Computed values

According to r2SCAN, the intermetallic YCuPb (10-10) surface [P63mc] (3.9 Å film) has an average nearest-neighbor distance of 2.717 Å, a separation of the film's two opposite outermost atomic planes of 2.809 Å and a smallest interatomic separation of 2.605 Å. According to PBEsol, a (110)-cut slab of intermetallic SrCa2Al (about 8 Å thick (on the ordered crystal's own axes), with Y for the outermost Ca) has an average nearest-neighbor distance of 3.148 Å, a distance between the outermost atomic planes of 6.086 Å and a nearest-neighbour distance from a substitution site to the rest of the slab of 2.990 Å. According to r2SCAN, the intermetallic LaAg2Zn (11-20) surface [R-3m] (6.9 Å film) has an average nearest-neighbor distance of 2.806 Å, a separation of the film's two opposite outermost atomic planes of 4.614 Å and a smallest interatomic separation of 2.673 Å. According to r2SCAN, the intermetallic In2Au2Sn (10-11) surface [P-3m1] (10.1 Å film) has an average nearest-neighbor distance of 2.761 Å, a separation of the film's two opposite outermost atomic planes of 8.792 Å and a smallest interatomic separation of 2.643 Å. According to r2SCAN, the Sc2Ti2Ge2N (100) surface [I4/mmm] (4.0 Å film) has an average nearest-neighbor distance of 2.292 Å, a separation of the film's two opposite outermost atomic planes of 2.271 Å and a smallest interatomic separation of 2.029 Å. According to r2SCAN, the (110) surface plane of titanium iridium cobalt silicide (TiIrCoSi) [F-43m] (6.3 Å film) (remark: not the ground state) has an average nearest-neighbor distance of 2.486 Å, a separation of the film's two opposite outermost atomic planes of 4.361 Å and a smallest interatomic separation of 2.398 Å. According to r2SCAN, the (110) surface of Pd5AgZn4 [P4/mmm] (8.2 Å film) has an average nearest-neighbor distance of 2.595 Å, a separation of the film's two opposite outermost atomic planes of 6.293 Å and a smallest interatomic separation of 2.509 Å. According to r2SCAN, the (010) surface plane of cadmium tin selenide (CdSn5Se6) [C2/m] (6.3 Å film) has an average nearest-neighbor distance of 2.868 Å, a separation of the film's two opposite outermost atomic planes of 4.006 Å and a smallest interatomic separation of 2.822 Å. At the r2SCAN level, the (010) surface of Ca3Ir2Ge4 [C2/m] (8.6 Å film) shows an average nearest-neighbor distance of 2.593 Å, a separation of the film's two opposite outermost atomic planes of 7.677 Å and a smallest interatomic separation of 2.347 Å. At the r2SCAN level, the (110) surface of Ag2ZnF5 [Cmcm] (8.0 Å film) shows an average nearest-neighbor distance of 2.035 Å, a separation of the film's two opposite outermost atomic planes of 6.361 Å and a smallest interatomic separation of 1.947 Å. According to r2SCAN, the (11-20) surface plane of barium copper silicide (BaCuSi) [P-6m2] (12.3 Å film) has an average nearest-neighbor distance of 2.666 Å, a separation of the film's two opposite outermost atomic planes of 10.80 Å and a smallest interatomic separation of 2.279 Å. At the r2SCAN level, the Rh2AsBi (010) surface [P21/c] (9.8 Å film) shows an average nearest-neighbor distance of 2.470 Å, a separation of the film's two opposite outermost atomic planes of 8.935 Å and a smallest interatomic separation of 2.356 Å.